Computed values

According to r²SCAN+rVV10, atomic N adsorbed on fluorinated rutile TiO2(110), with 5.2 terminal F and 5.2 bridging F per nm² (0.87/nm² coverage) (remark: the surface is metastable, as it has a lower form) has an adsorbate charge state from Bader charge analysis (net charge, electron gain negative) of -0.08 e, a vacuum level shift upon adsorption of 0.05 eV and an adsorbate spin magnetic moment from Hirshfeld partitioning (absolute value) of 0.75 μB.
At the r²SCAN+rVV10 level, atomic F adsorbed on AlN(0001), with NH2 on three in four of the top Al atoms and NH3 on the rest (coverage 1.00 per nm²) (remark: the slab has an unscreened polarization field) shows an adsorbate charge state from Bader charge analysis (net charge, electron gain negative) of -0.81 e, a vacuum level shift upon adsorption of 0.94 eV and an adsorbate spin magnetic moment from Hirshfeld partitioning (absolute value) of 0.00 μB.
According to rev-vdW-DF2, Ti(N(CH3)2)3 adsorbed on N/Ti-terminated TiN(100) has a sum of net atomic Bader charges over the adsorbate of 0.02 e, a Δφ on adsorption at 1.34 nm² per adsorbate of -0.50 eV and a wavenumber of the stiffest harmonic adsorbate mode of 3011 cm⁻¹.
According to rev-vdW-DF2, Mo(110) with adsorbed SiHCl2 (remark: some starts fell apart, so it may be short-lived) has a sum of net atomic Bader charges over the adsorbate of -0.62 e, a Δφ on adsorption at 1.12 nm² per adsorbate of 0.23 eV and a wavenumber of the stiffest harmonic adsorbate mode of 1444 cm⁻¹.
At the rev-vdW-DF2 level, H(ads) on Ru(0001) with an existing CN coverage of 3.9 nm⁻² (simulation cell of 1.02 nm² in the surface plane) shows a sum of net atomic Bader charges over the adsorbate of -0.21 e, an adsorption-induced work function change of -0.01 eV and a wavenumber of the stiffest harmonic adsorbate mode of 1196 cm⁻¹.
According to rev-vdW-DF2, Co(0001) with adsorbed CH3NHCCH2 has a sum of net atomic Bader charges over the adsorbate of -0.42 e, a Δφ on adsorption at 0.85 nm² per adsorbate of -1.17 eV and a wavenumber of the stiffest harmonic adsorbate mode of 3365 cm⁻¹.
According to rev-vdW-DF2, CH3C(CH3)N/Al3Ta(110) (Al-terminated) has a sum of net atomic Bader charges over the adsorbate of -0.99 e, a Δφ on adsorption at 1.4 nm² per adsorbate of -0.53 eV and a wavenumber of the stiffest harmonic adsorbate mode of 3015 cm⁻¹.
According to rev-vdW-DF2, MeCp adsorbed on Al/Sc-terminated Al3Sc(111) has a sum of net atomic Bader charges over the adsorbate of -0.62 e, a Δφ on adsorption at 1.16 nm² per adsorbate of -0.45 eV and a wavenumber of the stiffest harmonic adsorbate mode of 3117 cm⁻¹.
At the rev-vdW-DF2 level, the SiOC(CH3)(CHC(CH3)(O)) adsorbate on the Si-terminated PtSi(011) slab (bulk lattice constants b < a < c) shows a sum of net atomic Bader charges over the adsorbate of -0.77 e, a Δφ on adsorption at 1.58 nm² per adsorbate of -0.39 eV and a wavenumber of the stiffest harmonic adsorbate mode of 3063 cm⁻¹.
According to rev-vdW-DF2, Ni(111) with adsorbed SiHCl (remark: some starts fell apart, so it may be short-lived) has a sum of net atomic Bader charges over the adsorbate of 0.29 e, a Δφ on adsorption at 0.85 nm² per adsorbate of -0.17 eV and a wavenumber of the stiffest harmonic adsorbate mode of 2112 cm⁻¹.
According to r²SCAN+rVV10, SiMe3(OMe) adsorbed on bare NiAl(110) (not dissociated, surface concentration 1.08E14 cm-2) has an adsorbate charge state from Bader charge analysis (net charge, electron gain negative) of -0.15 e and a work function change upon adsorption of -1.39 eV.
At the r²SCAN+rVV10 level, HNMe2 adsorbed on Si0.5Ge0.5(100)-(2×1), with one Cl on each dimer atom (not dissociated, surface concentration 0.82E14 cm-2) (remark: one random arrangement of the alloy; a bond of the surface opens) shows an adsorbate charge state from Bader charge analysis (net charge, electron gain negative) of 0.22 e and a vacuum level shift upon adsorption of -1.01 eV.
According to rev-vdW-DF2, AlHCp adsorbed on Al/Rh-terminated RhAl(110) (remark: some starts fell apart, so it may be short-lived) has a sum of net atomic Bader charges over the adsorbate of 0.21 e, a Δφ on adsorption at 1.01 nm² per adsorbate of -0.62 eV and a wavenumber of the stiffest harmonic adsorbate mode of 3094 cm⁻¹.
At the r²SCAN+rVV10 level, C2H6 adsorbate on non-crystalline HfO2 with an areal density of 6.7 OH groups per nm² (not dissociated, surface concentration 0.84E14 cm-2) (remark: one small patch, and a learned potential made the glass) shows an adsorbate charge state from Bader charge analysis (net charge, electron gain negative) of -0.02 e and a vacuum level shift upon adsorption of 0.03 eV.
According to rev-vdW-DF2, CH3C(O)CHC(CH2)O on the Co/Si-terminated CoSi(100) surface at an initial Si adatom coverage of 15.4 nm⁻² (simulation cell of 1.17 nm² in the surface plane) (remark: the surface itself rearranges; an adsorbed state may be short-lived) has a sum of net atomic Bader charges over the adsorbate of -2.54 e, an adsorption-induced work function change of -0.27 eV and a wavenumber of the stiffest harmonic adsorbate mode of 3045 cm⁻¹.
According to r²SCAN+rVV10, CCl4-adsorbed hydroxylated α-Al2O3 (0001) surface, 15.3 bridging OH groups/nm² (not dissociated, surface concentration 0.73E14 cm-2) has an adsorbate charge state from Bader charge analysis (net charge, electron gain negative) of 0.00 e and a vacuum level shift upon adsorption of 0.06 eV.
At the rev-vdW-DF2 level, CHCCC* on Al-terminated θ-CuAl2(001) shows a sum of net atomic Bader charges over the adsorbate of -3.44 e, a Δφ on adsorption at 1.46 nm² per adsorbate of 0.16 eV and a wavenumber of the stiffest harmonic adsorbate mode of 2956 cm⁻¹.
At the rev-vdW-DF2 level, W(110) with adsorbed WO(OH) shows a sum of net atomic Bader charges over the adsorbate of -0.85 e, a Δφ on adsorption at 1.14 nm² per adsorbate of -0.40 eV and a wavenumber of the stiffest harmonic adsorbate mode of 3649 cm⁻¹.
At the rev-vdW-DF2 level, BO on Al/Ir-terminated IrAl(110) shows a sum of net atomic Bader charges over the adsorbate of -0.46 e, a Δφ on adsorption at 1.02 nm² per adsorbate of 0.14 eV and a wavenumber of the stiffest harmonic adsorbate mode of 1544 cm⁻¹.
At the rev-vdW-DF2 level, atomic N adsorbed on Sc/Si-terminated ScSi(010) (axes c < a < b) shows a sum of net atomic Bader charges over the adsorbate of -1.75 e, a Δφ on adsorption at 1.16 nm² per adsorbate of 0.24 eV and a wavenumber of the stiffest harmonic adsorbate mode of 504 cm⁻¹.
At the r²SCAN+rVV10 level, Ti(OtBu)4 adsorbed on bare C54-TiSi2(001) (not dissociated, surface concentration 0.64E14 cm-2) (remark: partly dissociated, with a bond stretched by over 18%; the thin slab distorts; the surface is metastable, as it has a lower form) shows an adsorbate charge state from Bader charge analysis (net charge, electron gain negative) of -0.77 e and a work function change upon adsorption of -0.61 eV.
At the rev-vdW-DF2 level, Rh(111) with adsorbed OOH (remark: a bond is so stretched that an adsorbate may be little more than its pieces; some starts fell apart, so it may be short-lived) shows a sum of net atomic Bader charges over the adsorbate of -0.66 e, a Δφ on adsorption at 1.01 nm² per adsorbate of 0.16 eV and a wavenumber of the stiffest harmonic adsorbate mode of 3609 cm⁻¹.
At the r²SCAN+rVV10 level, SiH3(NEt2) adsorbed on hydroxylated monoclinic ZrO2(-111), with 4.5 bridging OH per nm² (not dissociated, surface concentration 0.75E14 cm-2) (remark: a bond of the surface opens) shows an adsorbate charge state from Bader charge analysis (net charge, electron gain negative) of 0.27 e and a vacuum level shift upon adsorption of -0.07 eV.
According to r²SCAN+rVV10, bis(1-dimethylamino-2-propoxo)nickel adsorbed on bare Cu(111) (not dissociated, surface concentration 0.67E14 cm-2) (remark: partly dissociated, with a bond stretched by over 18%) has an adsorbate charge state from Bader charge analysis (net charge, electron gain negative) of -0.40 e, a work function change upon adsorption of -1.72 eV and an adsorbate spin magnetic moment from Hirshfeld partitioning (absolute value) of 0.85 μB.
At the rev-vdW-DF2 level, SiCl2I/NiSi2(111) (Si-terminated) shows a sum of net atomic Bader charges over the adsorbate of -0.24 e, a Δφ on adsorption at 1.15 nm² per adsorbate of 0.21 eV and a wavenumber of the stiffest harmonic adsorbate mode of 525 cm⁻¹.
At the r²SCAN+rVV10 level, SiH3(NiPr2) on fluorinated β-Ga2O3(010) (2.9 terminal F and 8.7 bridging F per nm²) (not dissociated, surface concentration 0.73E14 cm-2) (remark: the surface is metastable, as it has a lower form; at best metastable, as a reacted form is lower in r2SCAN+rVV10) shows an adsorbate charge state from Bader charge analysis (net charge, electron gain negative) of 0.28 e and a vacuum level shift upon adsorption of -1.08 eV.
At the r²SCAN+rVV10 level, Hf(OMe)4 adsorbed on amorphous SiO2 with 4.1 Si-CH3 per nm² (not dissociated, surface concentration 0.69E14 cm-2) (remark: one small patch, and a learned potential made the glass) shows an adsorbate charge state from Bader charge analysis (net charge, electron gain negative) of -0.03 e and a vacuum level shift upon adsorption of -0.48 eV.
According to rev-vdW-DF2, the CH3 adsorbate on Ir(111) precovered with ethylcyclopentadienyl at an areal density of 1.9 nm⁻² (simulation cell of 1.61 nm² in the surface plane) has a sum of net atomic Bader charges over the adsorbate of -0.17 e, an adsorption-induced work function change of 0.07 eV and a wavenumber of the stiffest harmonic adsorbate mode of 3001 cm⁻¹.
At the r²SCAN+rVV10 level, CHF3 adsorbate on OH/NH-terminated β-Si3N4(0001) (6.0 OH nm⁻², 6.0 NH nm⁻²) (not dissociated, surface concentration 0.67E14 cm-2) (remark: the surface is metastable, as it has a lower form) shows an adsorbate charge state from Bader charge analysis (net charge, electron gain negative) of -0.01 e and a vacuum level shift upon adsorption of -0.16 eV.
According to r²SCAN+rVV10, C2H4 adsorbed on OH-terminated 4H-SiC(0001), with one OH on each top Si atom (not dissociated, surface concentration 1.02E14 cm-2) (remark: an idealized termination) has an adsorbate charge state from Bader charge analysis (net charge, electron gain negative) of 0.01 e and a vacuum level shift upon adsorption of -0.03 eV.
At the rev-vdW-DF2 level, SiFI on the Ru/Si-terminated CsCl-type RuSi(110) surface shows a sum of net atomic Bader charges over the adsorbate of 0.15 e, a Δφ on adsorption at 0.97 nm² per adsorbate of 0.36 eV and a wavenumber of the stiffest harmonic adsorbate mode of 803 cm⁻¹.
At the rev-vdW-DF2 level, SiN(C(CH3)(NCH(CH3)2))(CH(CH3)2) adsorbed on Ni-terminated δ-Ni2Si(100) (axes b < a < c) (remark: the surface itself rearranges) shows a sum of net atomic Bader charges over the adsorbate of 0.26 e, a Δφ on adsorption at 1.57 nm² per adsorbate of -1.17 eV and a wavenumber of the stiffest harmonic adsorbate mode of 3133 cm⁻¹.